Computed values

the Al0.0625Ga0.9375As0.4375Sb0.5625–Ga0.5625In0.4375As heterointerface, coherently strained to (001)-oriented InP was studied in HSE06 + spin-orbit coupling, where its band offset CBM(In0.4375Ga0.5625As) − CBM(Al0.0625Ga0.9375As0.4375Sb0.5625) equals -0.544 eV, its band offset VBM(Al0.0625Ga0.9375As0.4375Sb0.5625) − VBM(In0.4375Ga0.5625As) equals 0.394 eV, its calculated band gap E_g of Al0.0625Ga0.9375As0.4375Sb0.5625 equals 0.777 eV and its calculated band gap E_g of Ga0.5625In0.4375As equals 0.627 eV.
Within a dielectric-dependent hybrid + spin-orbit coupling, the Ag0.5K0.5NbO3–Pb0.5Ca0.5SnO3 heterointerface, coherently strained to (001)-oriented SrTiO3 (remark: this method failed a lab check: barrier for electrons) is found to have a band offset CBM(Ca0.5Pb0.5SnO3) − CBM(K0.5Ag0.5NbO3) of 1.34 eV.
Within HSE06 + spin-orbit coupling, the Al0.75In0.25As–magnesium sulfide heterointerface, coherently strained to (110)-oriented GaAs (remark: this method failed a lab check: barrier for electrons) is found to have a band offset CBM(MgS) − CBM(In0.25Al0.75As) of 0.223 eV.
the zinc telluride–magnesium selenide heterointerface, coherently strained to (001)-oriented Zn0.25Cd0.75Se was studied in HSE06 + spin-orbit coupling, where its band offset CBM(MgSe) − CBM(ZnTe) equals -0.356 eV, its band offset VBM(ZnTe) − VBM(MgSe) equals 1.81 eV, its calculated band gap E_g of ZnTe equals 2.01 eV and its calculated band gap E_g of MgSe equals 3.47 eV.
Within HSE06 + spin-orbit coupling, the Ga0.625In0.375As–Ga0.25In0.75P heterointerface, coherently strained to (001)-oriented Ga0.625In0.375As is found to have a band offset CBM(In0.75Ga0.25P) − CBM(In0.375Ga0.625As) of 0.321 eV, a band offset VBM(In0.375Ga0.625As) − VBM(In0.75Ga0.25P) of 0.425 eV, a calculated band gap E_g of Ga0.625In0.375As of 0.743 eV and a calculated band gap E_g of Ga0.25In0.75P of 1.49 eV.
Within HSE06 + spin-orbit coupling, the In0.625Al0.25Ga0.125As–In0.1875Al0.8125As0.8125Sb0.1875 heterointerface, coherently strained to (001)-oriented InP is found to have a band offset CBM(In0.1875Al0.8125As0.8125Sb0.1875) − CBM(In0.625Al0.25Ga0.125As) of 0.665 eV, a band offset VBM(In0.625Al0.25Ga0.125As) − VBM(In0.1875Al0.8125As0.8125Sb0.1875) of 0.101 eV, a calculated band gap E_g of In0.625Al0.25Ga0.125As of 0.924 eV and a calculated band gap E_g of In0.1875Al0.8125As0.8125Sb0.1875 of 1.69 eV.
the Cd0.3125Hg0.6875Te–Cd0.4375Hg0.5625Te heterointerface, coherently strained to (001)-oriented CdTe was studied in HSE06 + spin-orbit coupling, where its band offset CBM(Hg0.5625Cd0.4375Te) − CBM(Hg0.6875Cd0.3125Te) equals 0.152 eV, its band offset VBM(Hg0.6875Cd0.3125Te) − VBM(Hg0.5625Cd0.4375Te) equals 0.0587 eV, its calculated band gap E_g of Cd0.3125Hg0.6875Te equals 0.105 eV and its calculated band gap E_g of Cd0.4375Hg0.5625Te equals 0.315 eV.
the Ga0.4375In0.5625As–Al0.625Ga0.375As0.125Sb0.875 heterointerface, coherently strained to (110)-oriented InP was studied in HSE06 + spin-orbit coupling, where its band offset CBM(Al0.625Ga0.375As0.125Sb0.875) − CBM(In0.5625Ga0.4375As) equals 0.734 eV, its band offset VBM(In0.5625Ga0.4375As) − VBM(Al0.625Ga0.375As0.125Sb0.875) equals -0.519 eV, its calculated band gap E_g of Ga0.4375In0.5625As equals 0.608 eV and its calculated band gap E_g of Al0.625Ga0.375As0.125Sb0.875 equals 0.823 eV.
Within HSE06 + spin-orbit coupling, the Al0.6875Ga0.3125As0.5Sb0.5–indium phosphide heterointerface, coherently strained to (001)-oriented InP is found to have a band offset CBM(InP) − CBM(Al0.6875Ga0.3125As0.5Sb0.5) of -0.750 eV, a band offset VBM(Al0.6875Ga0.3125As0.5Sb0.5) − VBM(InP) of 0.572 eV, a calculated band gap E_g of Al0.6875Ga0.3125As0.5Sb0.5 of 1.56 eV and a calculated band gap E_g of InP of 1.38 eV.
Within HSE06 + spin-orbit coupling, the In0.375Ga0.625As0.625P0.375–In0.5Al0.3125Ga0.1875P heterointerface, coherently strained to (001)-oriented GaAs is found to have a band offset CBM(In0.5Al0.3125Ga0.1875P) − CBM(In0.375Ga0.625As0.625P0.375) of 0.355 eV, a band offset VBM(In0.375Ga0.625As0.625P0.375) − VBM(In0.5Al0.3125Ga0.1875P) of 0.591 eV, a calculated band gap E_g of In0.375Ga0.625As0.625P0.375 of 1.25 eV and a calculated band gap E_g of In0.5Al0.3125Ga0.1875P of 2.20 eV.
Within HSE06 + spin-orbit coupling, the In0.75Ga0.25As0.5625P0.4375–In0.3125Al0.6875As0.9375P0.0625 heterointerface, coherently strained to (001)-oriented InP is found to have a band offset CBM(In0.3125Al0.6875As0.9375P0.0625) − CBM(In0.75Ga0.25As0.5625P0.4375) of 0.720 eV, a band offset VBM(In0.75Ga0.25As0.5625P0.4375) − VBM(In0.3125Al0.6875As0.9375P0.0625) of 0.117 eV, a calculated band gap E_g of In0.75Ga0.25As0.5625P0.4375 of 0.894 eV and a calculated band gap E_g of In0.3125Al0.6875As0.9375P0.0625 of 1.73 eV.
Within HSE06 + spin-orbit coupling, the GaP0.0625As0.9375–aluminum arsenide heterointerface, coherently strained to (001)-oriented GaAs is found to have a band offset CBM(AlAs) − CBM(GaAs0.9375P0.0625) of 0.0507 eV, a band offset VBM(GaAs0.9375P0.0625) − VBM(AlAs) of 0.566 eV, a calculated band gap E_g of GaP0.0625As0.9375 of 1.35 eV and a calculated band gap E_g of AlAs of 1.97 eV.
the indium arsenide–GaSb0.5As0.5 heterointerface, coherently strained to (001)-oriented InP was studied in HSE06 + spin-orbit coupling, where its band offset CBM(GaAs0.5Sb0.5) − CBM(InAs) equals 0.640 eV, its band offset VBM(InAs) − VBM(GaAs0.5Sb0.5) equals -0.217 eV, its calculated band gap E_g of InAs equals 0.319 eV and its calculated band gap E_g of GaSb0.5As0.5 equals 0.741 eV.
Within HSE06 + spin-orbit coupling, InAs/In0.1875Al0.5625Ga0.25As0.4375Sb0.5625 on InP(001) is found to have a band offset CBM(In0.1875Al0.5625Ga0.25As0.4375Sb0.5625) − CBM(InAs) of 1.14 eV, a band offset VBM(InAs) − VBM(In0.1875Al0.5625Ga0.25As0.4375Sb0.5625) of -0.154 eV, a calculated band gap E_g of InAs of 0.319 eV and a calculated band gap E_g of In0.1875Al0.5625Ga0.25As0.4375Sb0.5625 of 1.30 eV.
the In0.5Al0.0625Ga0.4375As–Al0.3125Ga0.6875As0.625Sb0.375 heterointerface, coherently strained to (001)-oriented InP was studied in HSE06 + spin-orbit coupling, where its band offset CBM(Al0.3125Ga0.6875As0.625Sb0.375) − CBM(In0.5Al0.0625Ga0.4375As) equals 0.601 eV, its band offset VBM(In0.5Al0.0625Ga0.4375As) − VBM(Al0.3125Ga0.6875As0.625Sb0.375) equals -0.262 eV, its calculated band gap E_g of In0.5Al0.0625Ga0.4375As equals 0.742 eV and its calculated band gap E_g of Al0.3125Ga0.6875As0.625Sb0.375 equals 1.08 eV.
Within HSE06 + spin-orbit coupling, Zn0.9375Mg0.0625Se/AlAs0.25P0.75 on GaAs0.4375P0.5625(110) (remark: this method failed a lab check: barrier for electrons) is found to have a band offset CBM(AlAs0.25P0.75) − CBM(Zn0.9375Mg0.0625Se) of -0.156 eV.
Within HSE06 + spin-orbit coupling, the Ga0.375In0.625As–aluminum antimonide heterointerface, coherently strained to (110)-oriented GaSb is found to have a band offset CBM(AlSb) − CBM(In0.625Ga0.375As) of 1.50 eV, a band offset VBM(In0.625Ga0.375As) − VBM(AlSb) of -0.122 eV, a calculated band gap E_g of Ga0.375In0.625As of 0.0549 eV and a calculated band gap E_g of AlSb of 1.43 eV.
the Ga0.75In0.25As–Ga0.3125In0.6875P heterointerface, coherently strained to (001)-oriented Ga0.75In0.25As was studied in HSE06 + spin-orbit coupling, where its band offset CBM(In0.6875Ga0.3125P) − CBM(In0.25Ga0.75As) equals 0.276 eV, its band offset VBM(In0.25Ga0.75As) − VBM(In0.6875Ga0.3125P) equals 0.443 eV, its calculated band gap E_g of Ga0.75In0.25As equals 0.883 eV and its calculated band gap E_g of Ga0.3125In0.6875P equals 1.60 eV.
Within HSE06 + spin-orbit coupling, GaSb/Al0.75Ga0.25As0.1875Sb0.8125 on Al0.75Ga0.25As0.1875Sb0.8125(001) is found to have a band offset CBM(Al0.75Ga0.25As0.1875Sb0.8125) − CBM(GaSb) of 0.328 eV, a band offset VBM(GaSb) − VBM(Al0.75Ga0.25As0.1875Sb0.8125) of 0.477 eV, a calculated band gap E_g of GaSb of 0.628 eV and a calculated band gap E_g of Al0.75Ga0.25As0.1875Sb0.8125 of 1.43 eV.
the Ga0.6875In0.3125As–Al0.5625Ga0.4375As0.5Sb0.5 heterointerface, coherently strained to (001)-oriented In0.375Al0.625As was studied in HSE06 + spin-orbit coupling, where its band offset CBM(Al0.5625Ga0.4375As0.5Sb0.5) − CBM(In0.3125Ga0.6875As) equals 0.933 eV, its band offset VBM(In0.3125Ga0.6875As) − VBM(Al0.5625Ga0.4375As0.5Sb0.5) equals -0.184 eV, its calculated band gap E_g of Ga0.6875In0.3125As equals 0.719 eV and its calculated band gap E_g of Al0.5625Ga0.4375As0.5Sb0.5 equals 1.47 eV.
Within HSE06 + spin-orbit coupling, the Zn0.5625Hg0.4375Te–Hg0.375Cd0.625S0.25Te0.75 heterointerface, coherently strained to (110)-oriented CdTe is found to have a band offset CBM(Hg0.375Cd0.625S0.25Te0.75) − CBM(Hg0.4375Zn0.5625Te) of -0.255 eV, a band offset VBM(Hg0.4375Zn0.5625Te) − VBM(Hg0.375Cd0.625S0.25Te0.75) of 0.148 eV, a calculated band gap E_g of Zn0.5625Hg0.4375Te of 0.485 eV and a calculated band gap E_g of Hg0.375Cd0.625S0.25Te0.75 of 0.378 eV.
the Cd0.9375Zn0.0625Se–Zn0.125Cd0.8125Mg0.0625S0.5625Se0.4375 heterointerface, coherently strained to (001)-oriented Zn0.125Cd0.875Se was studied in HSE06 + spin-orbit coupling, where its band offset CBM(Zn0.125Cd0.8125Mg0.0625S0.5625Se0.4375) − CBM(Zn0.0625Cd0.9375Se) equals 0.172 eV, its band offset VBM(Zn0.0625Cd0.9375Se) − VBM(Zn0.125Cd0.8125Mg0.0625S0.5625Se0.4375) equals 0.213 eV, its calculated band gap E_g of Cd0.9375Zn0.0625Se equals 1.41 eV and its calculated band gap E_g of Zn0.125Cd0.8125Mg0.0625S0.5625Se0.4375 equals 1.79 eV.
Within HSE06 + spin-orbit coupling, the Ge0.90625Si0.09375–Sn0.0625Si0.9375 heterointerface, coherently strained to (001)-oriented Si0.375Ge0.625 is found to have a band offset CBM(Si0.9375Sn0.0625) − CBM(Si0.09375Ge0.90625) of -0.581 eV, a band offset VBM(Si0.09375Ge0.90625) − VBM(Si0.9375Sn0.0625) of 0.563 eV, a calculated band gap E_g of Ge0.90625Si0.09375 of 0.802 eV and a calculated band gap E_g of Sn0.0625Si0.9375 of 0.784 eV.
the cadmium telluride–Mg0.4375Hg0.5625Te heterointerface, coherently strained to (001)-oriented CdTe was studied in HSE06 + spin-orbit coupling, where its band offset CBM(Hg0.5625Mg0.4375Te) − CBM(CdTe) equals -0.287 eV, its band offset VBM(CdTe) − VBM(Hg0.5625Mg0.4375Te) equals -0.0116 eV, its calculated band gap E_g of CdTe equals 1.27 eV and its calculated band gap E_g of Mg0.4375Hg0.5625Te equals 0.968 eV.